r²SCAN (VASP) run on Au (space group Fm-3m), Y substituting for Au at an intrinsic stacking fault (ISF) on (111) (remark: not checked against measurements) finished: segregation energy at the site closest to the fault plane (negative = bound) = -0.032 eV
RPBE ΔSCF on r²SCAN+rVV10 geometries run on Ru(0001)-p(2×2)-O (θ = 1/4, hcp sites), C atom (in C10H9Ru; bonded to 2 C and Ru, and to 3 Ru of the surface) of the adsorbed product of the step RuCp2 → C10H9Ru* + H* (RuCp2 dissociates at a C-H bond of a ring), adsorption density 0.99 nm⁻² (remark: its lab check passed, but had no case like this; the product may have lower forms) finished: C 1s core-level binding energy (CLBE, Fermi-level reference, aligned to one measured peak) = 284.41 eV